First-principles data

Calculations on BiEu2Sb2 (space group No. 71) (under 2 GPa) with DFT-PBEsol yield a d_max from Eu to its first coordination shell of 3.314 Å and a volumetric strain of -3.765 %.